DFT results

| Formula | System | Theory | Remark | Isotropic ¹³C hyperfine coupling a [MHz] | Axial ¹³C hyperfine coupling b (A∥ = a + 2b) [MHz] |
|---|---|---|---|---|---|
| diamond (C) | Mo substitutional (Mo_C), charge +1, spin 1/2, about C2v symmetry, nucleus: C with 3 C at 1.50 to 1.52 Å and 1 Mo at 1.85 Å, 1.85 Å from the atom with the most spin, mean of 2 alike | r²SCAN on HSE06 geometries | in a test radical the isotropic part was over 25% off the all-electron value | -12.1 | -0.95 |